Formula & Space group & Case & Functional & Remark & Net magnetic moment [μB/atom] \\
\hline
Co5Ni3 & I-4m2, no. 119 & - & r2SCAN-L & - & 1.30 \\
Cu10AlCo & P-62m, no. 189 & - & optB86b-vdW+SOC & - & 0.11 \\
Sc3Hf2TaCo6 & Cmmm & - & r2SCAN+rVV10 & - & 0.35 \\
V2GeO6 & C2/m & spins alternating (010) planes & MS-B86bl & - & 0.00 \\
UIr2Ge2 & I4/mmm, no. 139 & (001)-plane biaxial strain: +2% & HSEsol & not the ground state & 0.43 \\
MnCN2 & P-6m2, no. 187 & - & AM05 & - & 0.00 \\
RhCo4Ga5 & P4/mmm, no. 123 & - & DFT (PBEsol) & - & 0.06 \\
TiN & P-6m2, no. 187 & in the MoN lattice & MS2 & - & 0.38 \\